Simulation summary

| Formula | Symmetry | System | Method | Result |
|---|---|---|---|---|
| orthorhombic RaAg₂SiS₄ | I222 | lattice fixed to that of RaAg₂SiSe₄ | hybrid DFT (HSE06) | effective mass of electrons 0.29 m₀ |
| trigonal Nb₂SSeTe₂ | P3m1 | - | BEEF-vdW | enthalpy of formation -0.7 eV atom⁻¹ |